Calculations on interstitial H near the interface of SiO2 on relaxed Si0.25Ge0.75(001) (1.0 Å deep in a-SiO₂ from interface 2, 1 Ge + 1 Si bonded in charge state +1, 1 Si bonded in charge state -1) with r²SCAN (remark: one site in one model; a metastable level in HSE06; the same calculation in HSE06 missed its lab check) yield an E(+1/0) − EV, with EV of Si₀.₂₅Ge₀.₇₅ of 0.33 eV.

With r2SCAN + Landauer transport, we obtain for S at the Σ3 (111)[11̄0] symmetric tilt grain boundary in bcc W (interstitial impurity, 2.87 impurity atoms per nm²) (remark: this method missed its lab check on pure metals' clean boundaries; the functionals differ widely on the added resistance; may not be converged) an increase in resistance-area product over the clean boundary of -0.14 fΩ m², an area-normalized resistance of 1.33 fΩ m², a R̄ of 52.9 % and a Landauer G/A of 0.3977 ×10¹⁵ S/m².

With r²SCAN, we obtain for a Ga atom (bonded to 4 O; 3.88 Å from the defect) at an O vacancy (charge 0; the missing O was bonded to 3 Ga; nearest metals Ga at 1.6 Å, Ga at 2.0 Å, Ga at 2.1 Å, In at 3.3 Å and Ga at 3.4 Å) in amorphous indium gallium oxide with an atomic In:Ga ratio of 1:2 (remark: not checked against measurements; a learned potential made the glass; includes a lasting rearrangement of the glass; with the core hole its sign may differ) a ΔEB(Ga 1s, initial state) with respect to the pristine-film Ga average of 0.10 eV and a ΔEB(Ga 1s, initial state) with respect to the same site in the defect-free cell of 0.15 eV.

With HSE, we obtain for Mn on Ga's site next to a vacancy of N in wurtzite GaN (P63mc) (charge -1, spin 2, about C1 symmetry, nucleus: Ga with 3 N at 1.96 to 2.00 Å, 2.82 Å from the atom with the most spin) (remark: may be spin-contaminated) a spin density integrated over the atom's Voronoi cell of -0.054 electrons, a l = 0 projected spin population in the atom's PAW sphere of -0.019 electrons, a p-projected spin magnetization within the atom's PAW sphere of -0.016 electrons and a d-orbital spin population in the atom's PAW sphere of -0.002 electrons.

With LAK on r2SCAN geometries, we obtain for an In atom (bonded to 6 O; to 5 O without the defect; 3.83 Å from the defect) at an O vacancy (charge +2; the missing O was bonded to 2 In and 1 Ga; nearest metals Ga at 2.1 Å, In at 2.4 Å, In at 2.4 Å, Zn at 2.9 Å and In at 3.5 Å) in amorphous In-Ga-Zn-O (In:Ga:Zn = 10:1:1) (remark: such values missed their lab check, which had only other elements; a learned potential made the glass) a C_Q (e²qQ/h) of ¹¹⁵In of 297 MHz.

With transition-state theory with Eckart tunneling on r2SCAN-D4//ωB97X-D3(BJ), we obtain for the homogeneous gas reaction in which SiBr(CH₃)₃ and Al(CH₃)₃ swap ligands to yield Si(CH₃)₄ and Al(CH₃)₂Br (remark: not checked against measurements) a log₁₀ of the rate coefficient in cm³ molecule⁻¹ s⁻¹ at 100 °C in the high-pressure limit of -28.1, a log₁₀ of the rate coefficient in cm³ molecule⁻¹ s⁻¹ at 200 °C in the high-pressure limit of -25.4, a log₁₀ of the rate coefficient in cm³ molecule⁻¹ s⁻¹ at 300 °C in the high-pressure limit of -23.6 and a log₁₀ of the rate coefficient in cm³ molecule⁻¹ s⁻¹ at 400 °C in the high-pressure limit of -22.3.

Calculations on the band of the N-C stretch of CH2 bonded to C and N (mixed with the N-C stretch of CH3 bonded to N; the higher in wavenumber of 2 such; one mode per cell) at the reacting site before the step N-Hf(NH2)(NEtMe)2* + NH3 → N-Hf(NH2)2(NEtMe)* + HNEtMe (earlier: Hf(NEtMe)4 binds at N-H and loses NEtMe as HNEtMe, then NH3 replaces the grafted group's NEtMe with NH2, releasing HNEtMe) on (0001)-oriented β-Si₃N₄ with 6.0 NH₂ and 6.0 NH surface species per nm² (simulation cell of 1.5 nm²) with rev-vdW-DF2 yield an average length of the stretching bonds of 1.458 angstrom.

Calculations on an O atom (bonded to 2 Ga and 1 Zn; 1.67 Å from the defect) at an O vacancy (charge +2; the missing O was bonded to 2 Ga and 1 Zn; nearest metals Ga at 1.9 Å, Zn at 2.1 Å, Ga at 2.6 Å, Ga at 3.4 Å and Ga at 3.4 Å) in amorphous In-Ga-Zn oxide (In:Ga:Zn = 1:4:1) with r²SCAN (remark: not checked against measurements; a learned potential made the glass; includes a lasting rearrangement of the glass; without the cell's charged background, about 0.2 eV higher per unit of positive charge; with the core hole its sign may differ) yield a ΔEB(O 1s, initial state) with respect to the pristine-film O average of 0.68 eV and a ΔEB(O 1s, initial state) with respect to the same site in the defect-free cell of 0.49 eV.

With PBEsol on r2SCAN geometries, we obtain for Zr on Pd's site in Pd2Si (P-62m) (the lowest of the inequivalent sites, rich limits set by the pure elements or spontaneous vacancies, ignoring other compounds) (remark: not checked against measurements; the whole cell distorts, so it may depend on the cell's size) a dissolution energy of Zr from bulk Zr (Pd-rich) of -0.26 eV and a dissolution energy of Zr from bulk Zr (Si-rich) of -1.41 eV.

Calculations on Ge on Al's site next to Hf on Al's site in α-Al2O3 (R-3c) (charge +1, spin 1/2, about C3 symmetry, nucleus: Al with 6 O at 1.83 to 2.05 Å, 2.92 Å from the atom with the most spin, mean of 3 alike) with HSE (remark: this charge is never the stable one) yield a spin density integrated over the atom's Voronoi cell of -0.001 electrons and a p-projected spin magnetization within the atom's PAW sphere of -0.001 electrons.

Calculations on Rh on Ga's site in InGaZnO4 (P2/m) (Ga and Zn ordered in rows, charge 0, spin 1, about Cs symmetry, nucleus: O with 2 Zn at 1.96 to 1.97 Å, 1 Rh at 2.02 Å and 1 Ga at 2.08 Å, 2.02 Å from the atom with the most spin) with HSE yield a p-projected spin magnetization within the atom's PAW sphere of 0.146 electrons.

With ωB97X-D3(BJ), we obtain for the reactant complex of the gas-phase protolysis Ni(dmap)2 + CH3OH → Ni(CH3O)(dmap) + Hdmap (singlet; Hdmap: 1-dimethylamino-2-propanol, dmap: 1-dimethylamino-2-propoxide) a ΔS with respect to the free reactants at 298 K and 1 bar of -155.5 J/(mol K) and a sum of Hirshfeld atomic charges Σq over the fragment from reactant 1 of 0.10 e.

Calculations on the vacancy–Li complex (VO–LiMg) in MgO (charge 0, spin 1/2, about C4v symmetry, nucleus: Mg with 5 O at 2.04 to 2.12 Å, 3.12 Å from the atom with the most spin, mean of 4 alike) with r2SCAN on HSE06 geometries (remark: the isotropic part lacks core polarization) yield a ²⁵Mg isotropic hyperfine coupling constant of -12.5 MHz and a ²⁵Mg axial hyperfine parameter b (A∥ = a + 2b) of -1.54 MHz.

Calculations on the band of the rock of CH3 bonded to C (mixed with the rock of CH2 bonded to C and O; the 3rd highest in wavenumber of 3 such; 3 modes per cell) at the reacting site after the step O-H* + Hf(OEt)4 → O-Hf(OEt)3* + EtOH on α-cristobalite SiO2(101) with 4.9 single silanols per nm² (1.6 nm² cell) with GGA-PBEsol (remark: not checked against measurements; the product may have lower forms; rough, from few k-points) yield an IIR per cell (in-plane, x + y) of 1.9 km/mol.

With HSE, we obtain for Sc at the Zr position (ScZr) in monoclinic ZrO₂ (P2₁/c) (charge +1, spin 1, about C1 symmetry, nucleus: Zr with 7 O at 2.06 to 2.25 Å, 2.19 Å from the atom with the most spin) (remark: a lower, rearranged state exists; the isotropic part is numerically unsure by about 3 MHz; the isotropic part lacks core polarization) an isotropic ⁹¹Zr HFCC of 5.34 MHz.

With GGA-PBEsol, we obtain for rutile-phase TiO₂ containing 3 Sb and 1 Li in place of Ti atoms per 16 formula units (lowest-energy configuration found, relaxed to zero stress, space group C2, ideal rutile axes with a ≤ b, single domain at 0 K and constant strain) (remark: the same calculation in r2SCAN+rVV10 missed its lab check; the rutile cell can't hold a distortion that may lower it; its symmetry isn't settled; undoped rutile TiO2 comes out much too soft) an effective k value along b over ±1 MV/cm of 117, an electric-field-induced polarisation in the b direction under 1 MV/cm of 10.27 μC/cm2 and a charged energy density for a b-axis field of 1 MV/cm of 3.43 J/cm³.

Calculations on a vacancy of As next to interstitial H in zinc-blende AlAs (F-43m) (charge -1, Cs symmetry) with RPBE at r2SCAN's lattice yield a length of the shortest H–Al bond at the defect center in a supercell of 64 lattice sites with single-k-point sampling of 1.643 angstrom.

With rev-vdW-DF2, we obtain for the reaction Ru(tmm)(CO)3(g) + 13/3 O2(g) → Ru(s) + 4 CO2(g) + 3 CO(g) + 7/3 H2(g) + 2/3 H2O(g) (tmm: trimethylenemethane) (remark: this method missed its lab check, putting depositions too far uphill) a ZPE-uncorrected reaction energy (electronic energies only) of -15.10 eV, a reaction free energy at 200 °C with each gas at 1 bar of -18.41 eV, a reaction free energy at 300 °C with each gas at 1 bar of -19.01 eV and a reaction free energy at 400 °C with each gas at 1 bar of -19.60 eV.

With r2SCAN+rVV10, we obtain for the band of the antisymmetric C-H stretch of CH3 bonded to Si (6 modes per cell) at the reacting site after the step SiHMe3 → SiMe3* + H* on clean Ir(111) (simulation cell of 1.0 nm²) (remark: such values missed their lab check in r2SCAN+rVV10; the product may have lower forms) a harmonic frequency ω of the band's lowest-frequency mode of 3056 cm-1 and a maximum harmonic wavenumber among the band's modes of 3072 cm-1.

With HISS, we obtain for the vacancy–Mg complex (VAl–MgAl) in AlN (total magnetization (μB): 2 for q = -2, 1 for q = -3) (remark: the pair isn't bound at some charges; such values missed their lab check) an E(q = -2, Req of q = -3) − E(q = -2, Req of q = -2) of 0.88 eV, a Huang–Rhys factor on the q = -2 potential energy surface, starting from the q = -3 structure of 13, an accepting-mode phonon energy ħΩ for charge state -2, along the -2/-3 configuration coordinate of 59 meV, an E(q = -3, Req of q = -2) − E(q = -3, Req of q = -3) of 0.91 eV, a Huang–Rhys factor on the q = -3 potential energy surface, starting from the q = -2 structure of 13 and an accepting-mode phonon energy ħΩ for charge state -3, along the -2/-3 configuration coordinate of 63 meV.

With RPBE//rev-vdW-DF2, we obtain for the reaction Ti(CH3CH(CH2)O)* → Ti* + CH3CH(CH2)O* on Si/Ti-terminated C54-TiSi2(131) (axes a < b < c) an ETS − EIS, with the adsorbed reactant as initial state of 0.99 eV.

With r2SCAN+rVV10, we obtain for Sn-doped polar orthorhombic ZrO₂ (Pca2₁) with Sn on 6.25% of cation sites (uniform cation-plane-crossing switching path through Pbcm (oxygen crosses), (111) film, ε_biax = -2%, one quasirandom Zr₃₀Sn₂O₆₄ cell) a mean anion–cation relative displacement of 0.668 angstrom and an effective charge of an anion over its travel of -2.03 e.

With HSE06 ΔSCF on r2SCAN geometries, we obtain for a Ga atom (neighbours O at 1.82, 1.84 and 1.87 Å; H at 1.58 Å; nearest metal Ga at 3.02 Å; 1.58 Å from the defect) at an O vacancy holding one H (charge +1; as H on metal; the missing O was bonded to 3 Ga; nearest metals Ga at 1.5 Å, Ga at 1.9 Å, Ga at 3.4 Å, Ga at 3.6 Å and Ga at 3.6 Å) in amorphous indium gallium oxide with an atomic In:Ga ratio of 1:5 (remark: not checked against measurements; a learned potential made the glass; includes a lasting rearrangement of the glass; without the cell's charged background, about 0.2 eV higher per unit of positive charge) a core-electron binding energy shift ΔCEBE of Ga 2p from the Ga mean in the defect-free film of 0.30 eV.

With CCSD(T)//ωB97X-D3(BJ), we obtain for the vapor-phase conversion of Ru(CH₂CHCH₂)₂ into RuH(CH₂CHCH₂)₂(OH) via H₂O oxidative addition (remark: the same calculation in ωB97M-V missed its lab check on transition metals' reaction enthalpies) an enthalpy change from reactants to products at 298 K of -47.1 kJ mol⁻¹.